Calculated properties

Task: estimate the PET-MAD-S 1.6 (machine-learned potential) result for B5P3Sb2 (space group R3m).
Answer: elastic stiffness constant C44 101.8 GPa, isotropic Poisson ratio (VRH) 0.180, Vickers hardness (empirical model) 17.32 GPa, longitudinal sound velocity v_l (polycrystalline) 8.009 km s⁻¹, polycrystalline transverse sound velocity 5.005 km s⁻¹ and Debye temperature (elastic) 678.5 K

Task: estimate the PET-OMAD-S (machine-learned potential) result for SrMgAl2Ge2 (space group P-3m1).
Answer: elastic stiffness constant C44 38.98 GPa, isotropic Poisson ratio (VRH) 0.255, longitudinal sound velocity v_l (polycrystalline) 4.560 km s⁻¹, polycrystalline transverse sound velocity 2.614 km s⁻¹ and Debye temperature (elastic) 313.7 K